Calculated properties

## LaPtSn [P-6m2]
GGA-PBEsol results
remark: without LO-TO splitting
highest Γ-point phonon frequency: 178 cm⁻¹

## PtAl [Pmmn]
HSE results
remark: without LO-TO splitting
highest Γ-point phonon frequency: 337 cm⁻¹

## CsRbSn2O3 [R-3m], -2.4% biaxial strain parallel to (10-10)
PET-OMAD-S (machine-learned potential) results
remark: without LO-TO splitting
highest Γ-point phonon frequency: 674 cm⁻¹

## Ga4AlAs5 [I-4]
PET-OMAD-S (machine-learned potential) results
remark: without LO-TO splitting
highest Γ-point phonon frequency: 336 cm⁻¹

## CaRuO4 [I41/a], +1% biaxial strain in the (001) plane, other dimensions held
r²SCAN results
remark: without LO-TO splitting
highest Γ-point phonon frequency: 829 cm⁻¹

## ScZrRuCo [F-43m]
HSE results
remark: doubtful: a missing or small moment may come from starting with too little spin, or none; without LO-TO splitting
highest Γ-point phonon frequency: 267 cm⁻¹

## Pb3Zn2Se5 [R3m]
rVV10 results
remark: without LO-TO splitting
highest Γ-point phonon frequency: 225 cm⁻¹

## Mg6IrRh2Cu3 [C2/m], under an applied pressure of 3 GPa
r²SCAN results
remark: without LO-TO splitting
highest Γ-point phonon frequency: 351 cm⁻¹

## Ta5Cr [C2/m], [001] axis strained uniaxially by +1%
r²SCAN results
remark: without LO-TO splitting
highest Γ-point phonon frequency: 235 cm⁻¹

## Mg3HgTe4 [P-43m], under an applied pressure of 6 GPa
r²SCAN results
remark: without LO-TO splitting
highest Γ-point phonon frequency: 310 cm⁻¹

## Ba2AuAs [Fm-3m]
PET-OMAD-S (machine-learned potential) results
remark: without LO-TO splitting
highest Γ-point phonon frequency: 104 cm⁻¹

## Co2Ag3 [R-3m]
GGA-PBEsol results
remark: without LO-TO splitting
highest Γ-point phonon frequency: 228 cm⁻¹

## dipotassium ditelluride [Pbam], -1.6% biaxial strain parallel to (001)
r²SCAN results
remark: without LO-TO splitting
highest Γ-point phonon frequency: 157 cm⁻¹

## Cs2AuBr [P4/mmm]
r²SCAN results
remark: without LO-TO splitting
highest Γ-point phonon frequency: 79 cm⁻¹

## In4As2NP [Cm]
PET-MAD-S 1.6 (machine-learned potential) results
remark: without LO-TO splitting
highest Γ-point phonon frequency: 453 cm⁻¹

## potassium metagallate [Pna2_1]
GGA-PBEsol results
remark: without LO-TO splitting
highest Γ-point phonon frequency: 757 cm⁻¹

## wurtzite-derived Zn2PN3, +2% (010) biaxial strain, out-of-plane dimension fixed
r²SCAN results
remark: without LO-TO splitting
highest Γ-point phonon frequency: 952 cm⁻¹

## BaCaGe4O10 [P1]
GGA-PBEsol results
remark: without LO-TO splitting
highest Γ-point phonon frequency: 815 cm⁻¹

## Bi2S2BrI [Pmm2], at the lattice parameters of Lu2S2BrI
HSE06+D3 results
remark: without LO-TO splitting
highest Γ-point phonon frequency: 277 cm⁻¹

## MoCl6 [P-31m], under an applied pressure of 2 GPa
PET-OMAD-S+D3(BJ) (machine-learned potential) results
remark: without LO-TO splitting
highest Γ-point phonon frequency: 403 cm⁻¹

## SbGeSi6 [R3]
PET-OMat-S (machine-learned potential) results
remark: without LO-TO splitting
highest Γ-point phonon frequency: 445 cm⁻¹

## Ta2NbWS6 [R3]
PET-OMAD-S (machine-learned potential) results
remark: without LO-TO splitting
highest Γ-point phonon frequency: 452 cm⁻¹

## B2 CoFe, -3% biaxial strain parallel to (111)
r²SCAN results
remark: without LO-TO splitting
highest Γ-point phonon frequency: 313 cm⁻¹

## Hg2Cd2Se3Te [P-4m2]
DFT-LDA results
remark: without LO-TO splitting
highest Γ-point phonon frequency: 187 cm⁻¹

## MgCd3SSe3 [R3m], +2% biaxial strain parallel to (0001)
r²SCAN results
remark: without LO-TO splitting
highest Γ-point phonon frequency: 300 cm⁻¹

## Hf2Ge [I4/mcm], +1% strain along [110], no Poisson relaxation
PET-MAD-S 1.6 (machine-learned potential) results
remark: without LO-TO splitting
highest Γ-point phonon frequency: 231 cm⁻¹

## Pd2AuZn3 [P4/mmm], +1.5% biaxial strain parallel to (001)
r²SCAN results
remark: without LO-TO splitting
highest Γ-point phonon frequency: 192 cm⁻¹

## MgHfIrAl [F-43m], at the lattice parameters of MgHfIrGa
r²SCAN results
remark: without LO-TO splitting
highest Γ-point phonon frequency: 334 cm⁻¹

## AgCu7 [Fm-3m]
GGA-PBEsol results
remark: without LO-TO splitting
highest Γ-point phonon frequency: 270 cm⁻¹

## nickel trialuminide [C2/m], [100] axis strained uniaxially by +1%
MEAM (force field) results
remark: without LO-TO splitting
highest Γ-point phonon frequency: 401 cm⁻¹

## InAl2B2As5 [R3m], +2.25% shear strain between [11-20] and [0001]
r²SCAN results
remark: without LO-TO splitting
highest Γ-point phonon frequency: 621 cm⁻¹

## TaTiW8 [P-1]
r²SCAN results
remark: without LO-TO splitting
highest Γ-point phonon frequency: 314 cm⁻¹